{"formula": "a-InGaZnO4 at a low density of 5.24 g/cm³", "case": "Ga atom (bonded to 4 O; 3.97 Å from the defect) at an O vacancy (charge 0; the missing O was bonded to 2 In and 2 Zn; nearest metals In at 1.7 Å, Zn at 1.9 Å, In at 2.1 Å, Zn at 2.1 Å and Ga at 3.4 Å)", "xc": "HSE06 on r2SCAN geometries", "remark": "such values missed their lab check; a learned potential made the glass", "quadrupole coupling C_Q of ⁷¹Ga [MHz]": 16.4}